Calculated properties

At the GGA-PBEsol level, Zr3Co6AlIn2 [Immm] shows a mixing enthalpy with respect to Fm-3m ZrCo2Al and Fm-3m ZrCo2In of -0.164 meV per atom, a ν_VRH of 0.294, a polycrystalline longitudinal sound velocity of 5.728 km s⁻¹, a vt (polycrystal) of 3.095 km s⁻¹ and a θD from elastic constants of 423.1 K.